* manganese hexafluorozirconate (Fm-3m, No. 225), on the lattice of MnTiF6: DFT-r2SCAN (remark: without LO-TO splitting) top optical phonon 747 cm⁻¹